Computed values

[r²SCAN] rhombohedral Li3BaTcN3 (R-3, #148): r2SCAN gap without the coupling = 0.82 eV